{"formula": "trigonal HfSnO", "sg": "P3m1", "xc": "DFT (LDA)", "formation energy per atom [eV per atom]": -1.8}
{"formula": "trigonal Pb₂P₂Te₅", "sg": "P-3m1", "xc": "rVV10", "formation energy per atom [eV per atom]": 0.0}
{"formula": "tetragonal ScRuZn₂", "sg": "I4/mmm", "xc": "DFT-PBEsol", "formation energy per atom [eV per atom]": -0.4}
{"formula": "triclinic Zn₂Cd₂SeS₃", "sg": "P1", "xc": "OFR2", "formation energy per atom [eV per atom]": -0.7}
{"formula": "CTAS (Ca₃Al₃Si₂TaO₁₄)", "xc": "DFT-PBEsol", "formation energy per atom [eV per atom]": -3.1}
{"formula": "tetragonal Zr₄PtGa", "sg": "I422", "xc": "PET-OMat-S (machine-learned potential)", "formation energy per atom [eV per atom]": -0.6}
{"formula": "orthorhombic TaVGa₂", "sg": "Amm2", "xc": "DFT-PBEsol", "formation energy per atom [eV per atom]": -0.1}
{"formula": "monoclinic Cu₂CdIn₂Se₃S₂", "sg": "Cm", "xc": "DFT (r2SCAN)", "formation energy per atom [eV per atom]": -0.6}
{"formula": "Ag2MgGeTe4", "sg": "I-4", "xc": "DFT-PBEsol", "formation energy per atom [eV per atom]": -0.2}
{"formula": "monoclinic VMoSi₂Ge₂", "sg": "Cm", "xc": "hybrid DFT (HSE06)", "formation energy per atom [eV per atom]": -0.3}
{"formula": "orthorhombic Ga₃BP₃Sb", "sg": "Amm2", "xc": "DFT (r2SCAN)", "formation energy per atom [eV per atom]": -0.1}
{"formula": "Mg3RhCu2", "sg": "P4/mmm", "xc": "hybrid DFT (HSE06)", "formation energy per atom [eV per atom]": -0.3}
{"formula": "cubic MgYPdCu", "sg": "F-43m", "xc": "DFT-PBEsol", "formation energy per atom [eV per atom]": -0.5}
{"formula": "tetragonal Ta₈Ni₃C", "sg": "P422", "xc": "MACE-MPA-0 (machine-learned potential)", "formation energy per atom [eV per atom]": -0.2}
{"formula": "BiTaO4", "sg": "P-1", "xc": "DFT (r2SCAN)", "formation energy per atom [eV per atom]": -2.4}
{"formula": "hexagonal Ti₃Ir₂NiSi₃", "sg": "P-62m", "xc": "DFT-PBEsol", "formation energy per atom [eV per atom]": -0.8}
{"formula": "orthorhombic HfZrB₄", "sg": "Pmmm", "xc": "DFT (LDA)", "formation energy per atom [eV per atom]": -1.1}
{"formula": "AgSn", "sg": "P21/m", "xc": "r2SCAN+rVV10", "formation energy per atom [eV per atom]": 0.1}
{"formula": "LiHF2", "sg": "R-3m", "xc": "hybrid DFT (HSE06)", "remark": "doubtful: it includes the strain energy of another functional's geometry", "formation energy per atom [eV per atom]": -2.4, "lab value": "formation enthalpy = -945.3 kJ/mol (298 K)"}
{"formula": "Ba2PdGe", "sg": "Amm2", "xc": "LDA+SOC", "remark": "doubtful: it includes the strain energy of another functional's geometry", "formation energy per atom [eV per atom]": -0.6}
{"formula": "cubic Fr₂LuAgI₆", "sg": "Fm-3m", "xc": "r2SCAN+SOC", "formation energy per atom [eV per atom]": -1.5}
{"formula": "rhombohedral Ni₃Si₂", "sg": "R-3m", "xc": "DFT (r2SCAN)", "formation energy per atom [eV per atom]": -0.5, "lab value": "Ni3Si2 (Cmc21): formation enthalpy = -232.3 kJ/mol (298 K)"}
{"formula": "monoclinic Cu₂CdGeSSe₃", "sg": "Cm", "xc": "BEEF-vdW", "formation energy per atom [eV per atom]": -0.4}
{"formula": "tetragonal ZrTaSn", "sg": "P4/nmm", "xc": "vdW-DF3-opt2", "remark": "doubtful: it includes the strain energy of another functional's geometry", "formation energy per atom [eV per atom]": -0.3}